GePS (Pnna), T = 300 K; r2SCAN+rVV10; force from third-order IFCs as % of that from second-order IFCs at classical thermal displacements 15; % of heat-carrying phonon scattering from 4ph processes 10; coherence contribution to lattice thermal conductivity in percent 2